PBE0-D3(BJ)//ωB97X-D3(BJ) predicts that the gas-phase dissociation SnMe3(OH) → SnMe3 + OH (remark: not checked against measurements) has a bond dissociation energy at 0 K of 3.94 eV.

B2GP-PLYP-D3(BJ)//ωB97X-D3(BJ) gives Ni(allyl)(g) → Ni(g) + allyl(g) (remark: not checked against measurements) a bond dissociation energy at 0 K of 1.92 eV.

PBE0-D3(BJ)//ωB97X-D3(BJ) gives the gas-phase dissociation FeCpCl → FeCl + Cp (remark: not checked against measurements; a ground state's spin is unsure) a bond dissociation energy at 0 K of 3.72 eV.

CCSD(T)//ωB97X-D3(BJ) predicts that Br atom loss from gaseous RhClBr2 to form RhClBr (remark: not checked against measurements; a ground state's spin is unsure) has a bond dissociation energy at 0 K of 1.76 eV.

PBE0-D3(BJ)//ωB97X-D3(BJ) gives H atom loss from gaseous PtH2 to form PtH (remark: not checked against measurements; includes a large, rough spin-orbit shift) a bond dissociation energy at 0 K of 2.93 eV.

B2GP-PLYP-D3(BJ)//ωB97X-D3(BJ) predicts that H atom loss from gaseous SiHClBr2 to form SiClBr2 (remark: not checked against measurements) has a bond dissociation energy at 0 K of 3.68 eV.

PBE0-D3(BJ)//ωB97X-D3(BJ) predicts that the removal of C2H4 from gaseous WCl5(C2H4) to leave WCl5 (remark: not checked against measurements) has a bond dissociation energy at 0 K of 0.36 eV.

r2SCAN-D4//ωB97X-D3(BJ) gives the gas-phase dissociation MoCl3(OtBu) → MoCl2(OtBu) + Cl (remark: not checked against measurements) a bond dissociation energy at 0 K of 3.64 eV.